Simulation summary

Q: What does GGA-PBE give for BaSrCuWO₆ [I4̄, No. 82] (remark: doubtful: the average over energy may be far from the value at the Fermi level itself, and can even change the other way)?
A: The density of states within about 0.4 eV of the Fermi energy is 0.119 states/eV per atom and the spin polarisation near the Fermi level is -23.61 %.

Task: estimate the LDA result for a neutral V_H center (12-fold site) in La₂H₅ [I4₁/amd, No. 141] (28-atom cell) (remark: doubtful: the average over energy may be far from the value at the Fermi level itself, and can even change the other way).
Answer: density of states within about 0.4 eV of the Fermi energy 0.191 states/eV per atom

Task: estimate the GGA-PBEsol result for WC-type ZrTe.
Answer: density of states within about 0.4 eV of the Fermi energy 0.257 states/eV per atom

Q: What does GGA-PBE give for ZrRuNiSi₂ [I4̄m2, No. 119]?
A: The density of states within about 0.4 eV of the Fermi energy is 0.505 states/eV per atom.

Task: estimate the GGA-PBEsol result for a neutral Th-on-Rh antisite (next to 3 Ga and 6 Th) in ThRhGa [P31m] (27-atom cell).
Answer: density of states within about 0.4 eV of the Fermi energy 0.683 states/eV per atom

Task: estimate the LDA result for a Pt_Co center in Fe₂CoNi [Pmmm, No. 47] (25% Pt).
Answer: density of states within about 0.4 eV of the Fermi energy 1.079 states/eV per atom, spin polarisation near the Fermi level -38.40 %, total spin moment ms of the cell 28.15 Bohr magnetons and highest spin magnetic moment among all atomic sites 2.626 Bohr magnetons

Q: What does rSCAN give for D023 ZrAl₃ [I4/mmm, No. 139]?
A: The density of states within about 0.4 eV of the Fermi energy is 0.251 states/eV per atom.

Q: What does r²SCAN+D3(BJ) give for Sb substituting for Se (site 2 of 3) in SnPt2Se6 [P-3m1] (4.17% Sb)?
A: The density of states within about 0.4 eV of the Fermi energy is 0.190 states/eV per atom.